First-principles data

Within r2SCAN+rVV10, hexagonal WS$_2$ [P6$_3$/mmc, No. 194] (2H polytype, in shear on (0001) along [2-1-10], other stresses relaxed) is found to have a lowest phonon frequency at 6.1% shear strain (small-supercell wavevectors, translational modes excluded, negative if imaginary) of 0.48 THz.